r2SCAN gives a Ga atom (bonded to 5 O; 3.42 Å from the defect) at an O vacancy (charge +2; the missing O was bonded to 2 Ga and 1 Zn; nearest metals Ga at 1.9 Å, Zn at 2.1 Å, Ga at 2.6 Å, Ga at 3.4 Å and Ga at 3.4 Å) in a-InGaZnO (In:Ga:Zn = 1:4:1) (remark: not checked against measurements; a learned potential made the glass; includes a lasting rearrangement of the glass; without the cell's charged background, about 0.2 eV higher per unit of positive charge; with the core hole its sign may differ) an initial-state contribution to the Ga 1s binding energy shift from the average over Ga atoms in the defect-free film of -0.14 eV and an initial-state chemical shift of the Ga 1s XPS binding energy from the same atom's defect-free value of 0.04 eV.
r2SCAN gives a Ga atom (bonded to 4 O; to 5 O without the defect; 2.78 Å from the defect) at interstitial H (charge -1; as a hydroxyl; nearest metals Ga at 2.6 Å, In at 2.7 Å, Ga at 2.8 Å, Ga at 2.9 Å and Ga at 3.2 Å) in non-crystalline In-Ga oxide of metal composition In:Ga = 1:5 (remark: not checked against measurements; a learned potential made the glass; metals trap two of the electrons, and in HSE06 such forms are almost never as stable as charge +1; includes a lasting rearrangement of the glass; without the cell's charged background, about 0.2 eV higher per unit of positive charge; with the core hole its sign may differ) an initial-state contribution to the Ga 1s binding energy shift from the average over Ga atoms in the defect-free film of 0.19 eV and an initial-state chemical shift of the Ga 1s XPS binding energy from the same atom's defect-free value of 0.22 eV.
r2SCAN predicts that a Ga atom (bonded to 5 O; 3.23 Å from the defect) at an O vacancy with one H 2.2 Å away (charge -1; as H on metal; the missing O was bonded to 2 Ga and 1 Zn; the metals nearest to the vacant site are Ga at 1.4 Å, Ga at 1.6 Å, Zn at 2.4 Å, Ga at 2.7 Å and Zn at 3.1 Å) in amorphous Ga-Zn oxide (Ga:Zn = 5:1) (remark: not checked against measurements; a learned potential made the glass; metals trap two of the electrons; without the cell's charged background, about 0.2 eV higher per unit of positive charge; with the core hole its sign may differ) has an initial-state contribution to the Ga 1s binding energy shift from the average over Ga atoms in the defect-free film of -0.46 eV and an initial-state chemical shift of the Ga 1s XPS binding energy from the same atom's defect-free value of -0.16 eV.
r2SCAN predicts that a Ga atom (bonded to 4 O and 1 H; to 4 O without the defect; 1.83 Å from the defect) at interstitial H (charge -1; as H on metal; nearest metals Ga at 1.6 Å, Ga at 1.8 Å, Ga at 3.3 Å, Ga at 3.3 Å and Ga at 3.4 Å) in a-Ga2O3 (remark: not checked against measurements; a learned potential made the glass; usually not the lowest form at this charge; without the cell's charged background, about 0.2 eV higher per unit of positive charge; with the core hole its sign may differ) has an initial-state contribution to the Ga 1s binding energy shift from the average over Ga atoms in the defect-free film of 0.24 eV and an initial-state chemical shift of the Ga 1s XPS binding energy from the same atom's defect-free value of 0.04 eV.
r2SCAN gives a Ga atom (bonded to 4 O; 3.89 Å from the defect) at interstitial H (charge +1; as a hydroxyl; nearest metals Ga at 2.4 Å, Zn at 2.5 Å, Ga at 2.6 Å, Zn at 3.1 Å and Zn at 3.1 Å) in non-crystalline Ga-Zn oxide of metal composition Ga:Zn = 1:1 (remark: not checked against measurements; a learned potential made the glass; includes a lasting rearrangement of the glass; without the cell's charged background, about 0.2 eV higher per unit of positive charge; with the core hole its sign may differ) an initial-state contribution to the Ga 1s binding energy shift from the average over Ga atoms in the defect-free film of 0.06 eV and an initial-state chemical shift of the Ga 1s XPS binding energy from the same atom's defect-free value of 0.09 eV.
r2SCAN gives a Ga atom (bonded to 4 O; 3.95 Å from the defect) at interstitial H (charge -1; as H on metal; nearest metals Zn at 1.7 Å, Zn at 1.9 Å, Zn at 2.0 Å, Zn at 3.1 Å and Zn at 3.4 Å) in amorphous In-Ga-Zn oxide (In:Ga:Zn = 1:3:6) (remark: not checked against measurements; a learned potential made the glass; usually not the lowest form at this charge; includes a lasting rearrangement of the glass; without the cell's charged background, about 0.2 eV higher per unit of positive charge; with the core hole its sign may differ) an initial-state contribution to the Ga 1s binding energy shift from the average over Ga atoms in the defect-free film of 0.27 eV and an initial-state chemical shift of the Ga 1s XPS binding energy from the same atom's defect-free value of 0.18 eV.
r2SCAN predicts that a Ga atom (bonded to 4 O; 2.34 Å from the defect) at interstitial H (charge -1; as H on metal; nearest metals Ga at 1.6 Å, Zn at 2.1 Å, Ga at 2.3 Å, Ga at 2.9 Å and Ga at 3.1 Å) in non-crystalline Ga-Zn oxide of metal composition Ga:Zn = 2:1 (remark: not checked against measurements; a learned potential made the glass; usually not the lowest form at this charge; includes a lasting rearrangement of the glass; without the cell's charged background, about 0.2 eV higher per unit of positive charge; with the core hole its sign may differ) has an initial-state contribution to the Ga 1s binding energy shift from the average over Ga atoms in the defect-free film of -0.10 eV and an initial-state chemical shift of the Ga 1s XPS binding energy from the same atom's defect-free value of 0.05 eV.
r2SCAN gives a Ga atom (bonded to 4 O; 3.22 Å from the defect) at an O vacancy (charge +2; the missing O was bonded to 1 In, 1 Ga and 1 Zn; nearest metals Zn at 2.4 Å, Ga at 2.8 Å, In at 2.9 Å, Ga at 3.1 Å and Ga at 3.2 Å) in a-InGaZnO (In:Ga:Zn = 1:2:1) (remark: not checked against measurements; a learned potential made the glass; without the cell's charged background, about 0.2 eV higher per unit of positive charge; with the core hole its sign may differ) an initial-state contribution to the Ga 1s binding energy shift from the average over Ga atoms in the defect-free film of 0.12 eV and an initial-state chemical shift of the Ga 1s XPS binding energy from the same atom's defect-free value of 0.11 eV.
r2SCAN predicts that a Ga atom (with a share of the trapped electrons; neighbours O at 1.87, 1.91 and 1.94 Å; nearest metal Ga at 2.39 Å; 4.64 Å from the defect) at interstitial H (charge -1; as a hydroxyl; nearest metals Ga at 2.3 Å, Zn at 2.5 Å, In at 2.6 Å, Ga at 3.1 Å and In at 3.1 Å) in a-InGaZnO (In:Ga:Zn = 2:3:1) (remark: not checked against measurements; a learned potential made the glass; metals trap two of the electrons, and in HSE06 such forms are almost never as stable as charge +1; includes a lasting rearrangement of the glass; without the cell's charged background, about 0.2 eV higher per unit of positive charge; with the core hole its sign may differ) has an initial-state contribution to the Ga 1s binding energy shift from the average over Ga atoms in the defect-free film of 0.12 eV and an initial-state chemical shift of the Ga 1s XPS binding energy from the same atom's defect-free value of -0.41 eV.
r2SCAN predicts that a Ga atom (neighbours O at 1.81, 1.82 and 1.85 Å; H at 1.65 Å; nearest metal Zn at 3.07 Å; 1.65 Å from the defect) at an O vacancy holding one H (charge +1; as H on metal; the missing O was bonded to 1 In, 1 Ga and 1 Zn; nearest metals Ga at 1.7 Å, Zn at 1.8 Å, In at 2.3 Å, Zn at 3.4 Å and In at 3.5 Å) in a-InGaZnO (In:Ga:Zn = 5:1:3) (remark: not checked against measurements; a learned potential made the glass; without the cell's charged background, about 0.2 eV higher per unit of positive charge; with the core hole its sign may differ) has an initial-state contribution to the Ga 1s binding energy shift from the average over Ga atoms in the defect-free film of 0.43 eV and an initial-state chemical shift of the Ga 1s XPS binding energy from the same atom's defect-free value of 0.85 eV.
r2SCAN predicts that a Ga atom (bonded to 4 O; 3.10 Å from the defect) at interstitial H (charge -1; as H on metal; nearest metals In at 1.9 Å, In at 2.3 Å, Ga at 3.0 Å, Ga at 3.1 Å and In at 3.2 Å) in non-crystalline In-Ga oxide of metal composition In:Ga = 2:1 (remark: not checked against measurements; a learned potential made the glass; usually not the lowest form at this charge; without the cell's charged background, about 0.2 eV higher per unit of positive charge; with the core hole its sign may differ) has an initial-state contribution to the Ga 1s binding energy shift from the average over Ga atoms in the defect-free film of 0.06 eV and an initial-state chemical shift of the Ga 1s XPS binding energy from the same atom's defect-free value of -0.20 eV.
r2SCAN predicts that a Ga atom (bonded to 5 O; 3.10 Å from the defect) at interstitial H (charge +1; as a hydroxyl; nearest metals Ga at 2.6 Å, Ga at 2.6 Å, Ga at 2.7 Å, Ga at 3.1 Å and In at 3.3 Å) in non-crystalline In-Ga oxide of metal composition In:Ga = 1:2 (remark: not checked against measurements; a learned potential made the glass; includes a lasting rearrangement of the glass; without the cell's charged background, about 0.2 eV higher per unit of positive charge; with the core hole its sign may differ) has an initial-state contribution to the Ga 1s binding energy shift from the average over Ga atoms in the defect-free film of 0.20 eV and an initial-state chemical shift of the Ga 1s XPS binding energy from the same atom's defect-free value of 0.17 eV.
r2SCAN predicts that a Ga atom (bonded to 5 O; to 6 O without the defect; 2.33 Å from the defect) at an O vacancy with one H 2.1 Å away (charge -1; as H on metal; the missing O was bonded to 2 In, 1 Ga and 1 Zn; the metals nearest to the vacant site are In at 1.3 Å, In at 2.1 Å, Ga at 2.3 Å, Zn at 2.7 Å and Ga at 3.4 Å) in a-InGaZnO4 (cooling rate 3 K/ps) (remark: not checked against measurements; a learned potential made the glass; metals trap two of the electrons, and in HSE06 such forms are almost never as stable as charge +1; without the cell's charged background, about 0.2 eV higher per unit of positive charge; with the core hole its sign may differ) has an initial-state contribution to the Ga 1s binding energy shift from the average over Ga atoms in the defect-free film of 0.51 eV and an initial-state chemical shift of the Ga 1s XPS binding energy from the same atom's defect-free value of 0.41 eV.